Simulation summary

Compound & Symmetry & System & Functional & Remark & Result \\
\hline
non-crystalline InGaZnO$_4$ & - & O atom (bonded to 1 In, 2 Ga and 1 Zn; 3.93 Å from the defect) at an O vacancy (charge +2; the missing O was bonded to 1 In, 1 Ga and 2 Zn; nearest metals Zn at 1.9 Å, Ga at 2.1 Å, Zn at 2.5 Å, In at 3.0 Å and Ga at 3.1 Å) & r²SCAN & such values missed their lab check; a learned potential made the glass & ¹⁷O quadrupolar coupling constant C_Q -2.84 MHz; asymmetry parameter η of the electric field gradient tensor 0.23 \\
the gas-phase reaction Pt(CH3)3Cp → Pt(CH3)3 + Cp & - & - & r²SCAN+rVV10//PBE0-D3(BJ) & not checked against measurements & reaction enthalpy Δ$_r$H at T = 298 K 287.2 kJ mol⁻¹ \\
F2 adsorbed on bare TiN(100) & - & coverage 0.86 per nm², reacted: split into 2 × F (on Ti), 1 F-F bond opened & r²SCAN+rVV10 & - & minimum F-Ti distance between adsorbate F and surface Ti 1.80 angstrom \\
two-atom system of uncharged In and Xe in free space & - & lowest state found, referenced to the free atoms & scalar-relativistic ωB97M-V & not checked against measurements & E$_{int}$ at R = 0.35 Å 9599.5 eV; E$_{int}$ at R = 0.4 Å 6716.1 eV; E$_{int}$ at R = 0.45 Å 4867.5 eV; E$_{int}$ at R = 0.5 Å 3604.8 eV; E$_{int}$ at R = 0.6 Å 2038.0 eV; E$_{int}$ at R = 0.7 Å 1200.7 eV \\
dissociative electron capture by gaseous CH$_3$CF$_3$ to give CH$_3$CF$_2$⁻ and atomic fluorine & - & parent molecule: 1,1,1-trifluoroethane & ωB97M-V//ωB97X-D3(BJ) & not checked against measurements & thermodynamic threshold energy at 0 K 4.72 eV \\
amorphous HfO$_2$ with 6.7 OH/nm² & - & dichlorobis(cyclopentadienyl)hafnium adsorbed on a full inhibitor layer of (dimethylamino)trimethylsilane (bound by SiMe3(NMe2) + H* → SiC3H9* + C2H7N; 2.5 per nm²), less one molecule per cell,, 1.19 nm² surface unit cell & transition-state theory on HSE06-D3(BJ)//r²SCAN+rVV10 & not checked against measurements; one patch of a glass that a learned potential made; with estimated vibrations & Arrhenius activation energy of molecular desorption at 250 °C 1.22 eV; decadic logarithm of the molecular desorption rate constant in s⁻¹ at 150 °C 3.1; decadic logarithm of the molecular desorption rate constant in s⁻¹ at 250 °C 5.9; decadic logarithm of the molecular desorption rate constant in s⁻¹ at 350 °C 7.8 \\
substrate-free ZrO$_2$ film with a thickness of 6 cation layers, cut parallel to the (100) plane of the polar Pca21 crystal & - & polar c axis, 2 O adsorbed as peroxide per 26 Å² cell on each surface & PBEsol on r²SCAN+rVV10 geometries & not checked against measurements & γ$_{surf}$ (mean of both faces, relative to the crystal and free O2 at 0 K) 1.72 J/m²; excess energy over the bulk monoclinic (P21/c) polymorph and free O$_2$ molecules at 0 K 513.8 meV per cation; parent-crystal ΔE vs. bulk monoclinic (P21/c) 52.3 meV per cation; E$_{ads}$ per O bound as peroxide (vs. bare film + O$_2$, negative if favorable) 0.215 eV; absolute electrostatic potential energy difference between the vacuum regions on either side of the slab 0.00 eV \\
a-In–Ga–Zn–O with cation ratio In:Ga:Zn = 3:1:1 & - & Zn atom (bonded to 5 O; 2.81 Å from the defect) at interstitial H (charge +1; as a hydroxyl; nearest metals In at 2.4 Å, In at 2.8 Å, Zn at 2.8 Å, In at 2.8 Å and In at 2.9 Å) & r²SCAN & such values missed their lab check; a learned potential made the glass & ⁶⁷Zn C_Q 25.3 MHz; asymmetry parameter η of the electric field gradient tensor 0.75 \\
β-ZrF4(-111) & - & reaction Zr* + 4 F* + 2 CO(g) → Zr vacancy + ZrF4(CO)2(g) at a top Zr atom (originally bonded to 6 F), 1.80 nm² cell & rev-vdW-DF2//r²SCAN+rVV10 & not checked against measurements & overall reaction energy per atom removed 1.54 eV \\
an N vacancy in a stack of amorphous Al2O3 between TaN(001) electrodes with 4.8 more O per nm² & - & in the electrode's outer plane at interface 1, at a site bonded to 5 Ta, 8.0×10¹³ per cm² & LAK & one site in one model; includes a wider rearrangement of the stack; not checked against measurements & ΔE$_f$ at the gate-electrode Fermi level, N$_2$ molecules as reference 1.99 eV \\
one extra Al atom in 7% F fluorosilicate glass (SiOF) & - & in the 0 charge state, mean over the most stable site of each cell & r²SCAN+rVV10 on r²SCAN geometries & not checked against measurements; the glass is a bond-switching model & solution energy referenced to bulk Al 1.95 eV; solution energy relative to an isolated Al atom -1.79 eV \\
wurtzite AlN doped with Hf (6.25% of cation sites), charge-compensated by cation vacancies (2.08% of cation sites) & - & (0001) thin film under +3% biaxial strain, one quasirandom Al$_{44}$Hf$_3$N$_{48}$ supercell & r²SCAN+rVV10 & not checked against measurements & piezoelectrically stiffened longitudinal sound velocity along the c axis 8.93 km/s \\
CH$_3$NC(CH$_3$)NCH$_2$ adsorbate on Co(0001) & - & - & optB88-vdW//rev-vdW-DF2 & the same calculation in rev-vdW-DF2 missed its lab check on binding energies & harmonic ΔG$_{ads}$ at 200 °C, 10 Pa -1.06 eV; harmonic ΔG$_{ads}$ at 300 °C, 10 Pa -0.77 eV; harmonic ΔG$_{ads}$ at 400 °C, 10 Pa -0.48 eV \\
CoSi2 & Fm-3m & free-standing 3.07 nm thick (111) film, 30 atomic layers, both faces Si-terminated and cut 0.77 Å above the next Co layer, with 8.2 O atoms/nm² adsorbed in an ordered layer on the top face, 300 K, current along [1-21] & r²SCAN & not checked against measurements & ballistic conductance per unit width at E − E$_F$ = -0.2 eV 30.7 G₀/nm; ballistic conductance per unit width at E − E$_F$ = -0.1 eV 29.2 G₀/nm; ballistic conductance per unit width at E − E$_F$ = +0.1 eV 26.5 G₀/nm; ballistic conductance per unit width at E − E$_F$ = +0.2 eV 24.8 G₀/nm \\
V$_2$AlC & P6$_3$/mmc & Cu interstitial & r²SCAN & not checked against measurements & solution energy of Cu relative to bulk Cu 2.09 eV \\
methylated amorphous SiO$_2$ with 2.8 Si-CH$_3$/nm² and 1.4 OH/nm² (model of SiOCH) & - & reaction [C8H18O3P]* + Ru(tmm)(CO)3 → [C8H18O3P]Ru(tmm)(CO)2* + CO (Ru(tmm)(CO)3 = tricarbonyl(trimethylenemethane)ruthenium) at a full inhibitor layer of octylphosphonic acid (bound by OctPO3H2 + OH* → PC8H18O3* + H2O; 0.7 per nm²), 1.45 nm² surface unit cell & rev-vdW-DF2//r²SCAN+rVV10 & not checked against measurements; an unconfirmed saddle; one patch of a glass that a learned potential made; the slab may have a lower form & transition-state energy relative to the separated reactants 1.38 eV; activation barrier relative to the adsorbed state 1.94 eV \\